With PBE0-D3(BJ)//ωB97X-D3(BJ), we obtain for the gas-phase DI process e⁻ + GeF4(OH2) → 2e⁻ + GeF4⁺ + H2O (remark: not checked against measurements) a thermochemical threshold energy at 0 K of 14.80 eV.
With PBE0-D3(BJ)//ωB97X-D3(BJ), we obtain for the gas-phase dissociative ionization e⁻ + SH(NEtMe) → S(NEtMe)⁺ + H + 2 e⁻ (remark: not checked against measurements) a thermochemical threshold energy at 0 K of 10.44 eV.
With ωB97M-V//ωB97X-D3(BJ), we obtain for the gas-phase dissociative ionization e⁻ + InMe2I → InMe2⁺ + I + 2 e⁻ (remark: not checked against measurements) a thermochemical threshold energy at 0 K of 8.95 eV.
Calculations on the gas-phase DI process e⁻ + Rh(CO)3(NO) → 2e⁻ + Rh(CO)2(NO)⁺ + CO with ωB97M-V//ωB97X-D3(BJ) (remark: not checked against measurements; far from the other functionals; the double hybrid and the other functionals disagree) yield a thermochemical threshold energy at 0 K of 8.71 eV.